Relaxed structures from a DFT study of interstitial Cr at the Frank partial of vacancy type in Si (Fd-3m)

They can include metastable forms and reference structures, such as a clean host or a free molecule. Learned potentials proposed many of the starting structures, and made any amorphous part.

The defect in the dipole's cell (CrSi616, charge +1, net moment 3 μB), relaxed in r2SCAN:
617
Lattice="21.269 -20.057 -2.2998 19.0102 20.057 1.6686 0 0 15.3992" pbc="T T T"
Si 34.024 -6.041 -0.586
Si 34.037 -3.641 -0.607
Si 29.464 -3.349 -0.555
Si 36.276 -2.784 -0.617
Si 31.847 -7.051 -0.545
Si 22.989 -13.405 -0.359
Si 23.008 -11.06 -0.363
Si 29.712 -10.609 -0.442
Si 25.232 -10.211 -0.391
Si 25.238 -7.869 -0.389
Si 20.736 -7.298 -0.357
Si 27.417 -6.923 -0.421
Si 20.73 -4.991 -0.354
Si 27.443 -4.589 -0.403
Si 22.934 -4.224 -0.363
Si 18.608 -1.136 -0.374
Si 18.439 -17.277 -0.333
Si 20.712 -16.53 -0.343
Si 20.736 -14.183 -0.338
Si 16.197 -13.306 -0.299
Si 16.203 -10.946 -0.293
Si 18.484 -10.335 -0.328
Si 18.497 -8.017 -0.337
Si 14.019 -6.875 -0.294
Si 14.037 -4.542 -0.33
Si 16.343 -4.167 -0.346
Si 22.803 -1.939 -0.314
Si 11.761 -9.705 -0.193
Si 11.729 -7.319 -0.163
Si 24.932 -1.14 -0.245
Si 24.919 1.126 -0.166
Si 7.357 -6.05 -0.085
Si 7.391 -3.634 -0.043
Si 9.661 -2.885 -0.048
Si 2.821 -0.384 0.045
Si 27.229 1.36 0.024
Si 7.314 0.436 0.131
Si 9.55 -0.349 0.241
Si 33.002 -0.413 1.215
Si 30.812 0.485 1.207
Si 30.719 -3.899 1.345
Si 32.895 -2.854 1.311
Si 13.187 -1.365 1.273
Si 39.706 -0.381 1.31
Si 37.461 0.396 1.291
Si 30.708 -6.333 1.386
Si 15.466 -1.136 1.428
Si 30.65 2.99 1.405
Si 32.918 3.695 1.379
Si 32.935 6.105 1.412
Si 26.37 -13.27 1.541
Si 26.392 -10.897 1.53
Si 28.577 -9.905 1.494
Si 28.606 -7.521 1.491
Si 24.109 -7.159 1.546
Si 26.304 -3.905 1.54
Si 15.438 1.129 1.525
Si 28.556 7.37 1.49
Si 28.522 9.755 1.519
Si 21.863 -17.291 1.579
Si 24.122 -16.496 1.572
Si 17.322 -14.119 1.619
Si 24.14 -14.135 1.564
Si 19.598 -13.424 1.593
Si 19.619 -11.086 1.593
Si 21.872 -10.325 1.567
Si 15.111 -10.087 1.64
Si 21.885 -7.993 1.567
Si 15.107 -7.743 1.626
Si 17.397 -7.238 1.591
Si 17.419 -4.94 1.58
Si 24.111 -4.831 1.559
Si 19.639 -4.226 1.573
Si 12.967 -3.651 1.593
Si 19.633 -1.92 1.553
Si 21.784 -1.156 1.607
Si 17.546 1.95 1.597
Si 23.959 4.18 1.646
Si 26.26 4.567 1.637
Si 26.272 6.905 1.604
Si 21.787 8.039 1.65
Si 21.799 10.358 1.647
Si 24.079 10.983 1.613
Si 24.092 13.344 1.624
Si 12.837 -10.634 1.714
Si 26.096 -1.608 1.702
Si 21.741 1.145 1.652
Si 23.898 1.904 1.74
Si 17.362 4.229 1.674
Si 12.776 4.421 1.737
Si 19.562 5.006 1.663
Si 19.548 7.313 1.672
Si 14.99 7.808 1.713
Si 15.02 10.169 1.716
Si 17.248 11.043 1.685
Si 17.275 13.395 1.685
Si 19.532 14.186 1.663
Si 19.561 16.536 1.671
Si 21.835 17.29 1.662
Si 8.412 -6.991 1.824
Si 10.657 -6.364 1.786
Si 10.662 -3.946 1.835
Si 12.802 6.799 1.754
Si 10.558 10.595 1.771
Si 3.975 -3.552 1.911
Si 6.246 -2.802 1.899
Si 3.996 2.795 1.946
Si 10.696 3.142 1.932
Si 6.232 3.653 1.936
Si 6.24 6.045 1.911
Si 8.42 7.044 1.879
Si 6.197 -0.39 2.03
Si 27.709 0.094 2.02
Si 3.959 0.403 1.982
Si 10.57 0.677 2.223
Si 29.735 -0.667 2.977
Si 12.612 -0.118 3.14
Si 34.034 -3.647 3.24
Si 36.274 -2.788 3.232
Si 36.327 -0.394 3.206
Si 34.099 0.415 3.171
Si 31.855 -7.062 3.305
Si 34.028 -6.045 3.265
Si 29.588 -3.144 3.263
Si 34.041 2.832 3.286
Si 36.309 3.574 3.269
Si 29.716 -10.613 3.411
Si 27.475 -6.812 3.424
Si 27.509 -4.433 3.442
Si 16.469 -1.898 3.37
Si 14.227 1.586 3.444
Si 29.626 4.008 3.359
Si 29.626 6.42 3.394
Si 31.872 7.037 3.354
Si 18.444 -17.276 3.518
Si 20.717 -16.525 3.508
Si 20.742 -14.175 3.512
Si 22.998 -13.39 3.491
Si 23.025 -11.039 3.487
Si 18.479 -10.341 3.523
Si 25.254 -10.171 3.459
Si 18.491 -8.023 3.514
Si 25.284 -7.813 3.46
Si 20.729 -7.303 3.495
Si 20.723 -4.996 3.498
Si 14.037 -4.541 3.519
Si 16.343 -4.166 3.503
Si 22.923 -4.225 3.491
Si 22.764 -1.944 3.548
Si 18.615 -1.137 3.469
Si 18.567 1.163 3.516
Si 25.179 7.774 3.533
Si 25.173 10.119 3.527
Si 27.444 10.679 3.461
Si 16.187 -13.317 3.551
Si 16.197 -10.955 3.557
Si 14.018 -6.875 3.556
Si 24.875 -1.128 3.615
Si 20.715 1.932 3.569
Si 27.325 3.676 3.564
Si 13.977 3.87 3.636
Si 20.659 4.239 3.58
Si 16.166 4.822 3.609
Si 22.876 4.955 3.572
Si 16.159 7.149 3.629
Si 22.892 7.255 3.567
Si 18.385 7.996 3.601
Si 18.4 10.329 3.605
Si 13.876 10.889 3.646
Si 20.654 11.098 3.577
Si 13.899 13.268 3.637
Si 20.679 13.437 3.582
Si 16.128 14.137 3.612
Si 22.956 14.143 3.556
Si 16.15 16.501 3.607
Si 18.41 17.299 3.599
Si 11.759 -9.706 3.656
Si 11.728 -7.319 3.686
Si 24.851 1.14 3.707
Si 11.665 7.492 3.691
Si 11.699 9.883 3.69
Si 7.356 -6.048 3.764
Si 7.391 -3.633 3.806
Si 9.661 -2.884 3.801
Si 9.562 6.316 3.803
Si 2.821 -0.384 3.896
Si 0.574 0.39 3.874
Si 27.127 1.382 3.868
Si 7.369 2.87 3.864
Si 9.551 3.886 3.851
Si 7.315 0.436 3.981
Si 9.551 -0.349 4.092
Si 30.735 0.375 4.961
Si 13.192 -1.365 5.121
Si 32.967 -0.42 5.06
Si 37.461 0.397 5.143
Si 30.715 -6.324 5.229
Si 30.735 -3.89 5.189
Si 32.91 -2.86 5.169
Si 39.705 -0.382 5.161
Si 30.624 2.92 5.23
Si 32.892 3.665 5.224
Si 28.577 -9.892 5.338
Si 28.613 -7.502 5.334
Si 15.472 -1.136 5.276
Si 32.923 6.084 5.261
Si 28.552 7.368 5.339
Si 21.865 -17.29 5.429
Si 24.123 -16.494 5.421
Si 24.143 -14.131 5.413
Si 19.597 -13.423 5.441
Si 26.371 -13.265 5.389
Si 19.621 -11.084 5.442
Si 26.397 -10.889 5.377
Si 21.875 -10.32 5.415
Si 21.892 -7.988 5.413
Si 17.392 -7.24 5.441
Si 24.119 -7.145 5.389
Si 17.416 -4.943 5.43
Si 24.12 -4.818 5.404
Si 19.634 -4.228 5.425
Si 26.308 -3.866 5.384
Si 12.967 -3.65 5.442
Si 19.616 -1.922 5.41
Si 15.443 1.129 5.368
Si 17.552 1.949 5.436
Si 28.521 9.753 5.369
Si 17.32 -14.121 5.467
Si 15.108 -10.09 5.489
Si 15.103 -7.746 5.475
Si 21.759 -1.153 5.469
Si 21.702 1.147 5.514
Si 17.362 4.227 5.522
Si 23.948 4.183 5.5
Si 26.25 4.576 5.481
Si 19.562 5.004 5.509
Si 26.265 6.91 5.453
Si 19.549 7.311 5.519
Si 21.787 8.037 5.495
Si 21.799 10.357 5.495
Si 17.248 11.043 5.535
Si 24.078 10.984 5.458
Si 24.092 13.345 5.471
Si 17.274 13.395 5.534
Si 19.531 14.185 5.512
Si 19.56 16.535 5.521
Si 21.834 17.289 5.512
Si 12.834 -10.638 5.562
Si 10.657 -6.362 5.635
Si 26.078 -1.576 5.551
Si 23.843 1.911 5.607
Si 12.777 4.421 5.587
Si 12.802 6.8 5.604
Si 14.991 7.809 5.562
Si 15.019 10.169 5.565
Si 10.561 10.591 5.624
Si 8.411 -6.987 5.672
Si 10.663 -3.945 5.684
Si 6.246 -2.803 5.749
Si 8.421 7.042 5.731
Si 3.974 -3.554 5.761
Si 3.959 0.403 5.833
Si 3.997 2.795 5.796
Si 10.698 3.141 5.782
Si 6.233 3.652 5.787
Si 6.242 6.044 5.763
Si 6.197 -0.392 5.881
Si 27.688 0.135 5.859
Si 10.574 0.676 6.073
Si 29.707 -0.665 6.825
Si 12.618 -0.116 6.989
Si 34.081 0.412 7.01
Si 34.031 -6.045 7.119
Si 34.042 -3.649 7.096
Si 29.577 -3.133 7.097
Si 36.277 -2.786 7.086
Si 36.316 -0.392 7.054
Si 34.034 2.827 7.13
Si 36.304 3.572 7.117
Si 31.855 -7.05 7.154
Si 16.463 -1.898 7.225
Si 29.622 3.986 7.189
Si 29.624 6.408 7.236
Si 31.868 7.031 7.2
Si 22.998 -13.389 7.34
Si 23.026 -11.037 7.335
Si 29.716 -10.61 7.253
Si 25.254 -10.169 7.306
Si 25.284 -7.81 7.305
Si 20.731 -7.301 7.341
Si 27.474 -6.807 7.266
Si 20.725 -4.995 7.346
Si 27.508 -4.428 7.282
Si 22.926 -4.221 7.336
Si 18.607 -1.136 7.328
Si 14.238 1.586 7.292
Si 27.441 10.685 7.306
Si 18.443 -17.275 7.365
Si 20.716 -16.525 7.356
Si 20.743 -14.175 7.361
Si 16.186 -13.317 7.399
Si 16.197 -10.955 7.406
Si 18.479 -10.34 7.371
Si 18.492 -8.022 7.362
Si 14.017 -6.875 7.405
Si 14.035 -4.541 7.369
Si 16.34 -4.166 7.353
Si 22.76 -1.941 7.4
Si 18.541 1.164 7.371
Si 20.68 1.936 7.426
Si 27.316 3.696 7.409
Si 20.652 4.242 7.432
Si 22.868 4.961 7.423
Si 22.886 7.261 7.418
Si 25.171 7.786 7.378
Si 25.169 10.128 7.374
Si 20.655 11.096 7.426
Si 20.678 13.436 7.432
Si 22.956 14.14 7.406
Si 18.409 17.298 7.449
Si 11.759 -9.704 7.503
Si 11.728 -7.318 7.535
Si 24.868 -1.121 7.47
Si 13.979 3.869 7.486
Si 16.168 4.821 7.459
Si 16.16 7.148 7.478
Si 11.666 7.491 7.543
Si 18.387 7.994 7.451
Si 11.701 9.882 7.542
Si 18.401 10.327 7.454
Si 13.878 10.888 7.497
Si 13.901 13.266 7.489
Si 16.129 14.137 7.464
Si 16.148 16.5 7.458
Si 7.356 -6.05 7.614
Si 24.825 1.147 7.556
Si 7.391 -3.634 7.656
Si 9.662 -2.885 7.651
Si 2.82 -0.385 7.746
Si 0.573 0.39 7.725
Si 27.096 1.409 7.704
Si 7.37 2.869 7.714
Si 9.553 3.884 7.701
Si 9.564 6.313 7.653
Si 7.316 0.435 7.83
Si 9.552 -0.35 7.94
Si 30.734 0.367 8.812
Si 32.969 -0.416 8.915
Si 30.737 -3.873 9.023
Si 32.915 -2.851 9.023
Si 13.189 -1.364 8.973
Si 39.701 -0.381 9.01
Si 37.453 0.397 8.991
Si 30.707 -6.318 9.082
Si 15.467 -1.135 9.129
Si 30.62 2.922 9.072
Si 32.89 3.666 9.069
Si 32.921 6.085 9.109
Si 26.371 -13.267 9.236
Si 26.395 -10.893 9.223
Si 28.577 -9.898 9.181
Si 28.61 -7.511 9.173
Si 24.116 -7.146 9.233
Si 26.312 -3.867 9.227
Si 15.441 1.13 9.227
Si 28.547 7.38 9.174
Si 28.518 9.761 9.212
Si 21.864 -17.29 9.278
Si 24.122 -16.495 9.269
Si 17.321 -14.118 9.315
Si 24.142 -14.133 9.261
Si 19.598 -13.422 9.289
Si 19.621 -11.083 9.29
Si 21.875 -10.32 9.263
Si 15.11 -10.086 9.337
Si 21.89 -7.987 9.26
Si 15.105 -7.743 9.324
Si 17.395 -7.239 9.29
Si 17.416 -4.941 9.278
Si 24.121 -4.816 9.251
Si 19.634 -4.227 9.272
Si 12.967 -3.65 9.292
Si 19.621 -1.921 9.264
Si 21.766 -1.152 9.326
Si 17.549 1.95 9.3
Si 26.238 4.604 9.318
Si 26.258 6.931 9.297
Si 21.787 8.038 9.349
Si 21.799 10.357 9.346
Si 24.079 10.982 9.312
Si 24.092 13.343 9.323
Si 12.836 -10.631 9.41
Si 26.091 -1.572 9.395
Si 21.68 1.149 9.361
Si 23.815 1.917 9.45
Si 17.362 4.228 9.375
Si 23.942 4.189 9.35
Si 12.778 4.418 9.437
Si 19.561 5.005 9.363
Si 19.549 7.312 9.372
Si 14.992 7.808 9.413
Si 15.02 10.169 9.417
Si 17.249 11.042 9.385
Si 17.274 13.394 9.385
Si 19.531 14.184 9.363
Si 19.559 16.535 9.37
Si 21.834 17.289 9.361
Si 8.412 -6.99 9.523
Si 10.657 -6.363 9.485
Si 10.662 -3.946 9.534
Si 12.804 6.797 9.454
Si 10.561 10.598 9.474
Si 3.975 -3.554 9.61
Si 6.246 -2.804 9.599
Si 3.998 2.795 9.645
Si 10.698 3.139 9.631
Si 6.234 3.653 9.635
Si 6.243 6.046 9.61
Si 8.422 7.044 9.577
Si 6.198 -0.392 9.729
Si 27.666 0.178 9.681
Si 3.961 0.403 9.681
Si 10.571 0.675 9.923
Si 29.67 -0.587 10.696
Si 12.613 -0.118 10.841
Si 29.541 -3.235 10.948
Si 36.277 -2.786 10.936
Si 36.315 -0.392 10.907
Si 34.08 0.415 10.865
Si 31.847 -7.055 11.001
Si 34.023 -6.041 10.973
Si 34.038 -3.641 10.953
Si 34.037 2.833 10.976
Si 36.307 3.575 10.964
Si 29.614 4.036 11.007
Si 31.869 7.04 11.046
Si 29.714 -10.613 11.1
Si 27.448 -6.867 11.107
Si 27.477 -4.506 11.126
Si 16.464 -1.898 11.075
Si 14.229 1.585 11.146
Si 29.617 6.44 11.072
Si 18.441 -17.275 11.215
Si 20.714 -16.527 11.206
Si 20.739 -14.178 11.21
Si 22.994 -13.396 11.189
Si 16.196 -13.305 11.248
Si 23.017 -11.048 11.183
Si 18.483 -10.336 11.22
Si 25.244 -10.19 11.153
Si 18.494 -8.019 11.211
Si 25.261 -7.838 11.15
Si 20.733 -7.3 11.19
Si 20.724 -4.993 11.194
Si 14.036 -4.541 11.219
Si 16.343 -4.166 11.204
Si 22.925 -4.224 11.184
Si 18.608 -1.135 11.179
Si 18.555 1.165 11.232
Si 27.309 3.753 11.244
Si 25.176 7.779 11.239
Si 25.171 10.123 11.23
Si 27.443 10.68 11.159
Si 16.202 -10.945 11.255
Si 14.019 -6.874 11.255
Si 22.779 -1.941 11.255
Si 24.899 -1.131 11.324
Si 20.699 1.936 11.293
Si 13.978 3.869 11.337
Si 20.655 4.242 11.286
Si 16.166 4.821 11.311
Si 22.872 4.962 11.279
Si 16.16 7.149 11.329
Si 22.889 7.261 11.272
Si 18.386 7.995 11.303
Si 18.401 10.328 11.305
Si 13.877 10.889 11.349
Si 20.655 11.098 11.278
Si 13.899 13.268 11.344
Si 20.679 13.436 11.282
Si 16.129 14.137 11.315
Si 22.956 14.141 11.257
Si 16.151 16.501 11.31
Si 18.41 17.299 11.3
Si 11.761 -9.705 11.354
Si 11.729 -7.318 11.385
Si 24.791 1.141 11.393
Si 11.666 7.49 11.391
Si 11.701 9.881 11.389
Si 7.357 -6.05 11.465
Si 7.391 -3.634 11.506
Si 9.661 -2.885 11.501
Si 27.045 1.479 11.493
Si 9.552 3.885 11.549
Si 9.563 6.314 11.5
Si 2.821 -0.384 11.594
Si 0.574 0.391 11.572
Si 7.37 2.869 11.562
Si 7.315 0.435 11.68
Si 9.551 -0.35 11.791
Si 30.773 0.574 12.599
Si 13.187 -1.365 12.823
Si 32.957 -0.393 12.776
Si 37.46 0.398 12.838
Si 30.68 -6.361 12.929
Si 30.735 -3.924 12.905
Si 32.894 -2.842 12.872
Si 39.705 -0.381 12.858
Si 30.63 3.041 12.892
Si 32.914 3.698 12.915
Si 28.571 -9.916 13.033
Si 28.58 -7.535 13.031
Cr 29.074 -1.8 12.995
Si 15.466 -1.136 12.979
Si 32.932 6.109 12.957
Si 28.553 7.372 13.035
Si 21.862 -17.291 13.128
Si 24.121 -16.498 13.119
Si 24.138 -14.137 13.111
Si 19.598 -13.423 13.14
Si 26.368 -13.274 13.086
Si 19.619 -11.085 13.14
Si 26.386 -10.903 13.074
Si 21.872 -10.326 13.114
Si 21.886 -7.993 13.111
Si 17.398 -7.237 13.14
Si 24.112 -7.162 13.086
Si 17.419 -4.94 13.129
Si 24.108 -4.832 13.098
Si 19.639 -4.226 13.123
Si 26.315 -3.924 13.083
Si 12.967 -3.651 13.142
Si 19.624 -1.92 13.112
Si 15.438 1.129 13.076
Si 28.521 9.756 13.067
Si 17.321 -14.116 13.165
Si 15.113 -10.085 13.189
Si 15.107 -7.741 13.175
Si 26.158 -1.606 13.231
Si 21.771 -1.152 13.171
Si 21.715 1.149 13.229
Si 17.546 1.951 13.15
Si 17.361 4.229 13.225
Si 23.954 4.188 13.204
Si 26.256 4.584 13.196
Si 19.561 5.006 13.214
Si 26.266 6.918 13.163
Si 19.549 7.313 13.222
Si 21.787 8.039 13.2
Si 21.799 10.358 13.197
Si 17.248 11.043 13.236
Si 24.079 10.983 13.163
Si 24.092 13.344 13.173
Si 17.276 13.395 13.235
Si 19.532 14.185 13.213
Si 19.561 16.535 13.221
Si 21.835 17.289 13.211
Si 12.838 -10.63 13.262
Si 10.657 -6.364 13.336
Si 23.864 1.915 13.324
Si 12.776 4.421 13.287
Si 12.802 6.799 13.304
Si 14.991 7.808 13.263
Si 15.02 10.169 13.267
Si 10.559 10.592 13.321
Si 8.413 -6.991 13.373
Si 10.662 -3.946 13.384
Si 6.246 -2.803 13.449
Si 27.691 0.239 13.409
Si 8.42 7.042 13.425
Si 3.975 -3.553 13.461
Si 3.959 0.403 13.53
Si 3.997 2.795 13.494
Si 10.696 3.142 13.481
Si 6.233 3.652 13.484
Si 6.241 6.044 13.458
Si 6.197 -0.391 13.579
Si 10.57 0.677 13.773
Si 29.818 -0.232 14.568
Si 12.612 -0.117 14.69
Si 34.098 0.427 14.709
Si 36.326 -0.39 14.753
Si 34.034 2.842 14.83
Si 36.306 3.577 14.815
Si 16.463 -1.898 14.924
Si 29.641 4.017 14.895
Si 29.629 6.428 14.94
Si 31.877 7.041 14.902
Si 14.228 1.585 14.996
Si 27.445 10.68 15.01
Si 18.553 1.163 15.077
Si 20.697 1.936 15.138
Si 27.343 3.677 15.114
Si 20.658 4.242 15.134
Si 22.875 4.962 15.127
Si 22.89 7.261 15.122
Si 25.176 7.78 15.091
Si 25.172 10.124 15.081
Si 20.655 11.098 15.128
Si 20.68 13.437 15.132
Si 22.956 14.141 15.107
Si 18.411 17.299 15.149
Si 13.977 3.87 15.187
Si 16.165 4.822 15.16
Si 16.159 7.149 15.179
Si 11.665 7.492 15.241
Si 18.385 7.996 15.152
Si 11.699 9.883 15.239
Si 18.401 10.328 15.155
Si 13.877 10.889 15.197
Si 13.901 13.267 15.19
Si 16.13 14.138 15.163
Si 16.152 16.501 15.158
Si 0.574 0.39 15.422
Si 7.368 2.871 15.413
Si 9.55 3.887 15.4
Si 9.561 6.317 15.351
